DFT results

- vacuum-separated Hf<sub>0.5</sub>Zr<sub>0.5</sub>O<sub>2</sub> (211) slab containing 5 cation planes and constructed from the antipolar orthorhombic structure (space group Pbca), orientation given in the axes of a 10.0 × 5.2 × 5.1 Å cell, Hf planes alternating with Zr planes, 8 H<sub>2</sub>O per surface, in-plane cell area 90 Å²: r²SCAN on r²SCAN+rVV10 geometries (remark: not checked against measurements; some molecules are loosely bound and turn easily; sensitive to the arrangement of H) absolute vacuum-level difference between the two surfaces 0.23 eV
- low-density a-InGaZnO<sub>4</sub> model with ρ = 5.24 g·cm⁻³, O atom (bonded to 2 In and 1 Ga; 1.64 Å from the defect) at interstitial H (charge -1; as a hydroxyl; nearest metals Ga at 2.5 Å, In at 2.6 Å, In at 2.9 Å, Ga at 2.9 Å and In at 3.0 Å): LAK on r²SCAN geometries (remark: such values missed their lab check; a learned potential made the glass; metals trap two of the electrons, and in HSE06 such forms are almost never as stable as charge +1; includes a lasting rearrangement of the glass; the sign means little, as η is near 1) NQCC C_Q for ¹⁷O 2.55 MHz
- AlN (#186), periodically ordered alloy containing 1 Ga_Al per 8 Al lattice sites, wurtzite-type, uncharged Al<sub>7</sub>GaN<sub>8</sub> cell in space group P3m1, [0001] tensile loading with all other stresses relaxed to zero: r2SCAN elastic strain energy per atom under a tensile strain of 1% 1.2 meV atom⁻¹, elastic strain energy per atom under a tensile strain of 2.5% 7.3 meV atom⁻¹, elastic strain energy per atom under a tensile strain of 5% 29.5 meV atom⁻¹, elastic strain energy per atom under a tensile strain of 7.5% 65.8 meV atom⁻¹, elastic strain energy per atom under a tensile strain of 10% 114.7 meV atom⁻¹, elastic strain energy per atom under a tensile strain of 12.5% 173.5 meV atom⁻¹
- *CH<sub>3</sub>NC(CH<sub>3</sub>)NCH → *CH<sub>3</sub>NC(CH<sub>3</sub>)NC + *H over Rh(111): r²SCAN+rVV10//rev-vdW-DF2 (remark: not checked against measurements; the slab's lower magnetic state isn't used) ΔE<sub>rxn</sub> (species adsorbed separately) -0.26 eV